formula	system	theory	remark	reaction enthalpy at 298 K [eV]
W(CO)6/H2 process for W, W(CO)6(g) + 12 H2(g) → W(s) + 3 C2H4(g) + 6 H2O(g)	-	ωB97M(2) with measured sublimation enthalpies	the same calculation in ωB97M-V missed its lab check	-3.10
reaction 1/4 [Al(CH3)2Cl]2(g) + 1/4 [CuCl]4(g) → Cu(s) + 1/2 AlCl3(g) + CH3(g)	-	CCSD(T) with measured sublimation enthalpies	-	1.28
reaction Ru(chd)(CO)3(g) + 2 O2(g) → Ru(s) + C6H6(g) + 3 CO2(g) + H2O(g)	chd: 1,3-cyclohexadiene	ωB97M-V with measured sublimation enthalpies	this method missed its lab check	-10.11
reaction Ni(tmeda)Cl2(g) + H2O2(g) → Ni(s) + tmeda(g) + O2(g) + 2 HCl(g)	tmeda: tetramethylethylenediamine	CCSD(T) with measured sublimation enthalpies	-	2.88
reaction Pt(CH2CHCH2)2(g) + O3(g) → Pt(s) + 2 CH2CCH2(g) + O2(g) + H2O(g)	-	ωB97M(2) with measured sublimation enthalpies	the same calculation in ωB97M-V missed its lab check	-2.50